Calculated properties

compound	case	functional	remark	result
reduced-density amorphous InGaZnO$_4$ (ρ = 5.24 g cm⁻³)	Ga atom (bonded to 5 O; 3.98 Å from the defect) at an O vacancy holding one H (charge +1; as H on metal; the missing O was bonded to 1 Ga and 2 Zn; nearest metals Ga at 1.6 Å, Zn at 2.0 Å, Zn at 2.1 Å, Zn at 3.4 Å and Ga at 3.6 Å)	r²SCAN	not checked against measurements; a learned potential made the glass; without the cell's charged background, about 0.2 eV higher per unit of positive charge; with the core hole its sign may differ	initial-state Ga 1s core-level shift (CLS) from the mean Ga binding energy in the defect-free film 0.00 eV; change in the atom's initial-state Ga 1s binding energy on introducing the defect -0.02 eV
amorphous indium zinc oxide with an atomic In:Zn ratio of 1:3	In atom (bonded to 6 O at 2.16 to 2.23 Å), undefected host, quenched structure no. 2	HSE06 on r²SCAN geometries	such values missed their lab check, which had only other elements; a learned potential made the glass	nuclear quadrupole interaction constant C_Q(¹¹⁵In) -121 MHz